Simulation summary

B2GP-PLYP-D3(BJ)//ωB97X-D3(BJ) run on gas-phase ion-pair formation e⁻ + GaCl2(OSiMe3) → GaCl(OSiMe3)⁺ (rearranged) + Cl⁻ + e⁻ (remark: not checked against measurements) finished: Eth (thermochemical, 0 K) = 6.71 eV
a collision-limit estimate on ωB97M-V//PBE0-D3(BJ) run on gas-phase reaction Ta(NEtMe)5 → Ta(NEtMe)4 + NEtMe (remark: not checked against measurements) finished: log10(k∞,max/s⁻¹) at 200 °C = -7.7, log10(k∞,max/s⁻¹) at 300 °C = -2.6, log10(k∞,max/s⁻¹) at 400 °C = 1.0
PBE0-D3(BJ)/SMD//B3LYP-D4 run on Ge–O bond cleavage in GeF₃-OGe(OH)₃ (a cluster model of GeO₂) by HF in aqueous solution, 3 additional explicit H₂O, etchant at 1 mol L⁻¹, associative reaction path (remark: this method missed its lab check) finished: Δ‡G at 25 °C (greatest increase from the reactants or any preceding local minimum) = 25.7 kJ mol⁻¹, log10 k (Eyring, per bond, k in s⁻¹, 25 °C, 1 M etchant) = 8.3
PBE0-D3(BJ)/SMD//B3LYP-D4 run on aqueous Si–N cleavage of the SiF₃-NHSiH₃ cluster model of SiN_x with water as the reactant and HF as the promoter, 3 additional explicit H₂O, etchant at 1 mol L⁻¹, associative reaction path (remark: this method missed its lab check; the change with temperature is unreliable; another path, with a much lower barrier, may be taken instead; rough, as its top isn't a saddle; ωB97M-V's Si-N barriers are far below those from measured etch rates) finished: log10 k (Eyring, per bond, k in s⁻¹, 80 °C, 1 M etchant) = 7.0